First-principles data

Mo_3 adsorbed on Cl-covered α-cristobalite SiO2(101) (4.9 Cl/nm²), lowest heaped or upright form by r2SCAN+rVV10 => shortest Mo-Mo distance within the cluster 2.11 Å, shortest distance to a surface Cl atom 2.78 Å, net Bader charge on the cluster 0.13 e, net Hirshfeld spin moment on the cluster 1.9 μB, adhesion energy against the free cluster frozen in this shape (positive if bound) 0.86 eV
the aqueous cleavage of the Ge-O bond of GeCl3-OGeH3 (a cluster model of GeO2) by water, 3 further explicit waters, in pure water, associative path by ωB97M-V/C-PCM//B3LYP-D4 (remark: this method missed its lab check) => Gibbs energy of the reactant complex relative to the separated reactants (25 °C) 37.4 kJ/mol, Gibbs energy of the first intermediate relative to the separated reactants (adduct, 25 °C) 23.5 kJ/mol, Gibbs energy of the second transition state relative to the separated reactants (H transfer, 25 °C) 32.1 kJ/mol, Gibbs energy of the second intermediate relative to the separated reactants (adduct, 25 °C) 34.8 kJ/mol, Gibbs energy of the third intermediate relative to the separated reactants (adduct, 25 °C) 27.5 kJ/mol, Gibbs energy of the product complex relative to the separated reactants (25 °C) 28.4 kJ/mol
MoOCl4 adsorbed on bare anatase TiO2(101), coverage 0.86 per nm², reacted: split into MoOCl3 (on O and Ti) and Cl (on Ti), 1 Mo-Cl bond opened by rev-vdW-DF2//r2SCAN+rVV10 (remark: not checked against measurements; other products may be lower) => reactive adsorption energy from the gas (negative if exothermic) -1.33 eV
anatase TiO2 with 2 Al for Ti and 1 O vacancy in 8 formula units, one quasi-random cell, stress-free, space group P-1, the ideal anatase cell's axes a ≤ b by PBEsol on r2SCAN+rVV10 geometries (remark: not checked against measurements; the anatase cell is partly reconstructed) => mean Born effective charge of O along a -2.50 e, mean Born effective charge of O along b -2.43 e, mean Born effective charge of O along c -2.47 e
amorphous indium zinc oxide with an atomic In:Zn ratio of 1:2, O atom (bonded to 3 In and 1 Zn; 3.97 Å from the defect) at interstitial H (charge -1; as H on metal; nearest metals Zn at 1.6 Å, In at 2.3 Å, In at 2.5 Å, Zn at 2.8 Å and In at 3.1 Å) by LAK on r2SCAN geometries (remark: such values missed their lab check; a learned potential made the glass; the structure isn't a minimum in HSE06; usually not the lowest form at this charge; includes a lasting rearrangement of the glass; the sign means little, as η is near 1) => quadrupole coupling C_Q of ¹⁷O 1.69 MHz
interstitial H in amorphous InGaZnO4 of low density (5.53 g/cm³), 168-atom sample no. 3, Fermi level at the conduction band minimum, against ½H2 by HSE (remark: a learned potential made the glass; not checked against measurements) => formation energy at the most stable site (charge +1) -0.93 eV, formation energy at the most stable site (charge -1, counting only the hydride at -1) 0.55 eV
rearranged configuration of F-bearing a-Al2O3 after F-for-O substitution (3.6 O nm⁻², 2 F per O), 1.11 nm² cell by r2SCAN+rVV10 (remark: a rebuilt layer, which a real surface needn't reach; from a provisional projection; one patch of a glass that a learned potential made) => mean F-Al ICOHP (added F bonded to 2 Al) -5.01 eV, mean F-Al bond order ICOBI (added F bonded to 2 Al) 0.37
ordered In0.75Al0.25As (space group P-43m), point defect Mo_In, an ordered alloy by r2SCAN+rVV10 with HSE06 band edges (remark: spin-orbit coupling matters here, and is left out; less sure for a partly filled d or f shell) => transition level above valence band (+1/0) 0.96 eV, transition level below conduction band (+1/0) 0.08 eV
bare W(110), reaction Mo(NMe2)4 → Mo(NMe2)3* + NMe2* (Mo(NMe2)4 = tetrakis(dimethylamido)molybdenum), 1.13 nm² cell by RPBE//r2SCAN+rVV10 (remark: r2SCAN+rVV10 missed its lab check on barriers; a higher saddle may lie on the way; a lower, reacted state exists; other bonds change too; the adsorbed molecule has a nearly broken bond) => activation barrier (from the adsorbed state) -0.04 eV
zinc blende Si0.5Ge0.5, Sn_Ge–V_Si pair, an ordered alloy, charge -2 by r²SCAN (remark: such values missed their lab check; one k-point can split like atoms by about 0.3 eV) => initial-state Ge 2p binding-energy shift from the perfect crystal (one atom 2.8 Å from the defect's centre, the lower in value of 2 sorts there) -0.86 eV, initial-state Ge 2p binding-energy shift from the perfect crystal (mean over 2 atoms 2.8 Å from the defect's centre, the higher in value of 2 sorts there) -0.79 eV, initial-state Ge 2p binding-energy shift from the perfect crystal (mean over 2 atoms 4.7 Å from the defect's centre) -0.26 eV, initial-state Ge 2p binding-energy shift from the perfect crystal (one atom 4.8 Å from the defect's centre) -0.31 eV
F–Si(100)(2×1) with one Si–F bond per dimer atom, Hf atom (in Cl3Hf; bonded to 3 Cl, and to 3 F of the surface) of reacted HfCl4 (split into Cl3FHf (with F from the slab, on F) and Cl (on Si)), coverage 0.85 per nm² by PBEsol ΔSCF on r2SCAN+rVV10 geometries (remark: its lab check passed, but had no case like this; its calibration, in a metal, may not carry over; other products may be lower; less sure for a transition metal in a compound) => core-level Hf 4f7/2 binding energy (from the vacuum level of the adsorbate-free surface, calibrated to one measured line) 22.97 eV
AlN(0001) with 75% NH2 and 25% NH3 on the top-layer Al sites, Cl atom (bonded to Al; accepting an H bond from N) of intact adsorbed AlMe2Cl, coverage 1.00 per nm² by r2SCAN ΔSCF on r2SCAN+rVV10 geometries (remark: its lab check passed, but had no case like this; the slab has an unscreened polarization field; the slab's own field lowers the top's lines by roughly 0.55 eV against the substrate's) => core-level Cl 2p3/2 binding energy (from the vacuum level of the adsorbate-free surface, calibrated to one measured line) 202.45 eV
12.5% Ce-substituted polar orthorhombic ZrO2 (space group Pca21), clustered dopant configuration, stress-free, Zr28Ce4O64 cell by LDA (remark: not checked against measurements) => mean optical permittivity 5.80
fcc Cu(111) / one sheet of 2H-TaS2 / fcc Cu(111) junction, listed from the bottom up, matched at 12:7:12 surface cells, strained by up to 0.4%, each crystal's close-packed rows turned from the last one's by 11° then 11°, the two leads aligned, taking the sheet's zigzag rows by vdW-DF-cx (remark: the same calculation in r2SCAN missed its lab check; an idealized interface) => work of adhesion (between the 2H-TaS2 and the upper Cu) 1.44 J/m²
Pd2Al3 (space group P-3m1), N substituting for Pd in an off-center position by GGA-PBEsol (remark: not checked against measurements) => formation energy relative to that of N's most stable site (extreme Pd-rich limit, where a native defect costs no energy) 0.16 eV, formation energy relative to that of N's most stable site (extreme Al-rich limit, where a native defect costs no energy) 0.00 eV, formation energy relative to that of N's most stable site (chemical potentials midway between their two extremes) 0.00 eV
one Sc atom on free-standing graphene with a Stone-Wales defect by rev-vdW-DF2 on r2SCAN+rVV10 geometries (remark: not checked against measurements) => barrier to pass through the sheet from where it lands 4.58 eV
Ca2Rh5B4 (space group Fmmm), r2SCAN structure, axes a < b < c by r²SCAN => ballistic conductance per area (across the (001) plane) 0.426 ×10¹⁵ S/m², ballistic conductance per area (across the (100) plane) 0.414 ×10¹⁵ S/m², ballistic conductance per area (across the (010) plane) 0.376 ×10¹⁵ S/m², ballistic conductance per area (across the (110) plane) 0.413 ×10¹⁵ S/m², ballistic conductance per area (across the (101) plane) 0.418 ×10¹⁵ S/m², ballistic conductance per area (across the (011) plane) 0.422 ×10¹⁵ S/m²
amorphous indium zinc oxide with an atomic In:Zn ratio of 1:3, Zn atom (bonded to 4 O at 1.89 to 2.14 Å), defect-free, quenched sample 1 by r2SCAN with semicore states (remark: such values missed their lab check; a learned potential made the glass) => quadrupole coupling C_Q of ⁶⁷Zn -24.3 MHz
gaseous CoBr(CO)2, name: bromodicarbonylcobalt by ωB97M-V//ωB97X-D3(BJ) (remark: spin-contaminated) => change in the anion's energy on relaxing from the neutral's geometry -0.32 eV
gaseous Ni(CO)2(NMe3), name: dicarbonyl(trimethylamine)nickel by binary-encounter-Bethe (BEB) theory on Hartree-Fock orbitals with an ωB97M-V threshold (remark: not checked against measurements; its ionization threshold is unsure; Hartree-Fock's electronic state may differ from DFT's) => total electron-impact ionization cross section at 50 eV 15.8 Å², total electron-impact ionization cross section at 70 eV 17.7 Å², total electron-impact ionization cross section at 100 eV 18.2 Å², total electron-impact ionization cross section at 200 eV 15.8 Å², total electron-impact ionization cross section at 500 eV 10.1 Å², total electron-impact ionization cross section at 1000 eV 6.38 Å²
encounter complex for gas-phase conversion of SiH2Cl2 and AlH3 into SiH3Cl and AlH2Cl by ligand exchange, singlet by r2SCAN-D4//ωB97X-D3(BJ) (remark: not checked against measurements) => enthalpy at 298 K relative to the separated reactants -35.8 kJ/mol
gaseous CH2=NH, name: methanimine by binary-encounter-Bethe (BEB) theory on Hartree-Fock orbitals with an ωB97M-V threshold (remark: not checked against measurements) => total electron-impact ionization cross section at 12 eV 0.127 Å², total electron-impact ionization cross section at 15 eV 0.622 Å², total electron-impact ionization cross section at 20 eV 1.51 Å², total electron-impact ionization cross section at 30 eV 2.99 Å², total electron-impact ionization cross section at 50 eV 4.33 Å², total electron-impact ionization cross section at 70 eV 4.67 Å²
P on Si's site with added H near the interface of HfO2/SiO2 on Si0.75Ge0.25(001) strained to Si, 3.1 Å into the Si0.75Ge0.25 from interface 1, the upper (001) face of Si0.75Ge0.25 against SiO2 by r²SCAN (remark: one site in one model; its depth differs with its charge; not checked against measurements) => binding energy (positive if bound) relative to a free H atom (charge +1 before and after) 0.91 eV
rock salt AlN with Mg on 16.7% of the cation sites and Zr on 16.7% of the cation sites, stress-free, one quasi-random Al32Mg8Zr8N48 cell by r2SCAN+rVV10 => effective coordination number of N 5.7, mean bond length of N 2.089 Å